orthorhombic Si4TiW [F222], neutral tungsten vacancy (VW), 36 atoms/cell by DFT-PBEsol => D(E) averaged from about 0.4 eV below to about 0.4 eV above EF 0.344 states/eV per atom
hexagonal CHf3N2 [P6322], selenium-for-nitrogen substitution (SeN) (site 1 of 2), 25% Se doping by DFT (r2SCAN) => D(E) averaged from about 0.4 eV below to about 0.4 eV above EF 0.213 states/eV per atom
ε-AuSn2 by DFT (r2SCAN) => D(E) averaged from about 0.4 eV below to about 0.4 eV above EF 0.328 states/eV per atom
Mo3ReTe8 [Pmm2], Sb substituting for Te (site 4 of 4), 12.5% Sb by DFT-PBE => D(E) averaged from about 0.4 eV below to about 0.4 eV above EF 0.497 states/eV per atom
cubic CdMn2S4 [Fd-3m] by DFT-PBE (remark: not the ground state) => D(E) averaged from about 0.4 eV below to about 0.4 eV above EF 0.522 states/eV per atom, spin polarization near the Fermi level 64.46 %, maximum atom-resolved spin moment 3.745 μ_B
Fe2STe, sheet by DFT-PBE (remark: doubtful) => D(E) averaged from about 0.4 eV below to about 0.4 eV above EF 0.731 states/eV per atom
hexagonal Mo2N4TaW [P-6m2] by AM05 => D(E) averaged from about 0.4 eV below to about 0.4 eV above EF 0.342 states/eV per atom
cubic Rh2Y [Fd-3m], neutral antisite rhodium on the yttrium sublattice (RhY), 24 atoms/cell by DFT-PBE => D(E) averaged from about 0.4 eV below to about 0.4 eV above EF 0.884 states/eV per atom
hexagonal MoN3W2 [P-6m2], neutral boron in an interstitial position (B_i), 24-atom supercell at +2% (0001) epitaxial strain by DFT-PBE => D(E) averaged from about 0.4 eV below to about 0.4 eV above EF 0.393 states/eV per atom
1T-PtSe2 [P-3m1], under +2.4% of biaxial strain in the (0001) plane by GFN1-xTB (tight binding) => D(E) averaged from about 0.4 eV below to about 0.4 eV above EF 0.419 states/eV per atom
orthorhombic N3VW2 [Amm2] by vdW-DF-cx => D(E) averaged from about 0.4 eV below to about 0.4 eV above EF 0.489 states/eV per atom
TiCuAl4 [I4/mmm], Au substituting for Cu, 1 in 4 by DFT-PBEsol (remark: doubtful) => D(E) averaged from about 0.4 eV below to about 0.4 eV above EF 0.704 states/eV per atom